Computed values

Crystal & Space group & Case & Theory & Result \\
\hline
Sc2MnFeAu8 & I4/mmm & - & TPSS & N(E) within ~0.4 eV of EF 0.531 states/eV per atom; electron spin polarization in an energy window around EF -30.44 %; maximum local spin moment 4.025 Bohr magnetons \\
ScGaIn2S6 & Pm & on the lattice of ScGaBi2S6 & LDA & calculated Eg (direct) 1.506 eV \\